compound & space group & system & method & specific surface energy [J/m^2] & measured \\
\hline
rock salt niobium(IV) carbide(001) & Fm$\bar{3}$m & 8.9 Å film & GGA-PBEsol & 1.72 & NbC (Fm-3m): mean surface energy = 2.35 J/m² \\